(001) surface of SnF₄, reaction Sn(acnac)* + F* + Hacnac(g) → Sn(acnac)2* + HF(g) (acnac = 4-iminopent-2-en-2-olate) at a top Sn atom (originally bonded to 6 F), cell area 1.65 nm² / HSE06-D3(BJ)//r2SCAN+rVV10 (remark: not checked against measurements) / reaction energy of the ligand's uptake: -0.41 eV
(100) surface of HfF₄, reaction Hf(dmae)2* + F* + Hdmae(g) → Hf(dmae)3* + HF(g) (dmae = 2-dimethylaminoethoxide) at a top Hf atom (originally bonded to 6 F), cell area 1.52 nm² / rev-vdW-DF2//r2SCAN+rVV10 (remark: not checked against measurements; a state may be metastable) / reaction energy of the ligand's uptake: 0.31 eV
(110) surface of MgF₂, reaction Mg* + F* + Hdmae(g) → Mg(dmae)* + HF(g) (dmae = 2-dimethylaminoethoxide) at a top Mg atom (originally bonded to 5 F), cell area 1.58 nm² / rev-vdW-DF2//r2SCAN+rVV10 (remark: not checked against measurements) / reaction energy of the ligand's uptake: -0.41 eV
fluorinated MgO(111), with 13.1 F per nm², reaction MgCl* + F* + SiCl4(g) → MgCl2* + SiFCl3(g) at a top Mg atom (originally bonded to 3 O and 3 F), cell area 1.22 nm² / r2SCAN+rVV10 (remark: not checked against measurements; a state may be metastable) / reaction energy of the ligand's uptake: 0.33 eV